Computed values

crystal  symmetry  case  theory  remark  result
NbW2MoS8  Pmm2  neutral O interstitial, 24-atom cell  DFT (PBE)  doubtful  N(E) within ~0.4 eV of E_F 0.263 states/eV per atom
body-centered cubic Li  -  neutral carbon interstitial (C(i)), 54-atom supercell  DFT (PBEsol)  -  N(E) within ~0.4 eV of E_F 0.468 states/eV per atom
rhombohedral MoRh  #166  biaxially strained by -1% in the (0001) plane ({111} in cubic notation)  WC  -  N(E) within ~0.4 eV of E_F 0.948 states/eV per atom
Co3NiSi8  Cmmm  -  DFT (PBE)  -  N(E) within ~0.4 eV of E_F 0.255 states/eV per atom
MgRuSn4  I4/mcm  Zn substituting for Mg, 1 in 4  DFT (r2SCAN)  doubtful  N(E) within ~0.4 eV of E_F 0.200 states/eV per atom
WMoN2  P3m1  -  DFT (PBEsol)  -  N(E) within ~0.4 eV of E_F 0.359 states/eV per atom
MAX-phase Mo2GaC  -  -  DFT-LDA  -  N(E) within ~0.4 eV of E_F 0.589 states/eV per atom
NiSi2  Fm-3m  neutral Si vacancy, 24-atom cell  DFT (PBE)  -  N(E) within ~0.4 eV of E_F 0.293 states/eV per atom
trigonal HfFeGe  #157  neutral vacancy on the germanium sublattice (VGe) (next to 6 Fe and 3 Hf), 27-atom supercell  DFT-LDA  -  N(E) within ~0.4 eV of E_F 0.749 states/eV per atom; spin polarization near E_F -16.16 %; total spin magnetic moment of the cell 3.18 Bohr magnetons; maximum atom-resolved spin moment 1.090 Bohr magnetons
hexagonal ZrMoS4  #187  selenium substitutional on sulfur (SeS) (next to 3 Mo), 1 of 16 replaced  GFN1-xTB (tight binding)  doubtful: it relaxed to a cell whose proportions differ from the given one's by over 8%  N(E) within ~0.4 eV of E_F 0.266 states/eV per atom
Hf8C5  R-3m  neutral Hf vacancy (4-fold site), 26-atom cell  DFT (r2SCAN)  -  N(E) within ~0.4 eV of E_F 0.461 states/eV per atom
MoSi2-type Hf2Cu  #139  neutral hafnium on the copper site (HfCu), 27-atom simulation cell, -0.8% equibiaxial strain parallel to (001)  DFT (r2SCAN)  -  N(E) within ~0.4 eV of E_F 0.726 states/eV per atom
alpha-Sn  #227  phosphorus on a lattice site (PSn), 1 of 32 replaced  DFT (PBEsol)  -  N(E) within ~0.4 eV of E_F 0.145 states/eV per atom
HfNb2TiO8  Cmm2  -  DFT (PBE)  -  N(E) within ~0.4 eV of E_F 0.449 states/eV per atom; spin polarization near E_F 57.87 %; maximum atom-resolved spin moment 0.484 Bohr magnetons
IrO2  P42/mnm  neutral Ir vacancy, 24-atom cell  DFT (PBE)  -  N(E) within ~0.4 eV of E_F 0.538 states/eV per atom
monoclinic PtPdAu2  #10  neutral platinum on the gold site (PtAu) (next to 6 Au, 4 Pd and 2 Pt), 32-atom supercell  DFT (PBE)  doubtful  N(E) within ~0.4 eV of E_F 0.756 states/eV per atom
half-Heusler MgCuBi  #216  neutral vacancy on the bismuth sublattice (VBi), 24-atom supercell  DFT (PBEsol)  -  N(E) within ~0.4 eV of E_F 0.278 states/eV per atom
monoclinic PdPtGeSi  #8  -  DFT-LDA  -  N(E) within ~0.4 eV of E_F 0.265 states/eV per atom; formation energy referenced to the Cm phases of Pd2GeSi and Pt2GeSi -14.97 meV per atom
tetragonal La4AgHgCu2Sb8  #121  -  DFT (PBE)  doubtful  N(E) within ~0.4 eV of E_F 0.214 states/eV per atom
monoclinic ZrTa4C5  #12  molybdenum substitutional on tantalum (MoTa) (site 2 of 2), 1 of 12 replaced  r2SCAN+SOC  -  N(E) within ~0.4 eV of E_F 0.267 states/eV per atom
rocksalt HfC  #225  tungsten substitutional on hafnium (WHf), x_W = 12.5%  DFT (PBEsol)  -  N(E) within ~0.4 eV of E_F 0.228 states/eV per atom
Ru  Fm-3m  Au substituting for Ru, 1 in 27  DFT (PBEsol)  -  N(E) within ~0.4 eV of E_F 1.050 states/eV per atom
Hf2CN  P4/mmm  -  DFT-LDA  -  N(E) within ~0.4 eV of E_F 0.220 states/eV per atom; formation energy referenced to the Fm-3m phases of HfN and HfC -60.51 meV per atom
Cu3Au-type Ni3Pt  -  -  DFT (r2SCAN)  -  N(E) within ~0.4 eV of E_F 1.173 states/eV per atom; spin polarization near E_F -72.34 %; maximum atom-resolved spin moment 0.873 Bohr magnetons
MnP-type PdGe  -  -  SCAN  -  N(E) within ~0.4 eV of E_F 0.271 states/eV per atom
CuAl6  C2/m  neutral Al vacancy (next to 11 Al and 1 Cu), 28-atom cell  DFT (PBE)  -  N(E) within ~0.4 eV of E_F 0.393 states/eV per atom
tetragonal Ba4TiFeTa2O12  #139  -  DFT (r2SCAN)  -  N(E) within ~0.4 eV of E_F 0.160 states/eV per atom; spin polarization near E_F -84.98 %; maximum atom-resolved spin moment 3.843 Bohr magnetons; formation energy referenced to the P4/mmm phases of Ba2FeTaO6 and Ba2TiTaO6 -34.60 meV per atom
trigonal Hf3CN2  #164  neutral vacancy on the hafnium sublattice (VHf) (next to 3 C and 3 N), biaxial ε_∥ = +0.8% in (0001) ({111} in cubic indices), 24 atoms/cell  DFT (PBE)  -  N(E) within ~0.4 eV of E_F 0.164 states/eV per atom
tetragonal LaYCu2Sb4  #99  neutral boron interstitial (B(i)), 32-atom supercell  DFT (r2SCAN)  -  N(E) within ~0.4 eV of E_F 0.238 states/eV per atom
CuAl2-type CrSb2  -  neutral antimony on the chromium site (SbCr), 24-atom supercell  DFT (r2SCAN)  -  N(E) within ~0.4 eV of E_F 0.536 states/eV per atom; spin polarization near E_F 20.23 %; total spin magnetic moment of the cell 16.35 Bohr magnetons; maximum atom-resolved spin moment 3.119 Bohr magnetons
TiVO4  Cmmm  neutral Ti vacancy, 24-atom cell  DFT (PBE)  doubtful: the average over energy may be far from the value at the Fermi level itself, and can even change the other way  N(E) within ~0.4 eV of E_F 0.043 states/eV per atom
trigonal PtSeTe  #164  -  DFT (PBE)  -  N(E) within ~0.4 eV of E_F 0.387 states/eV per atom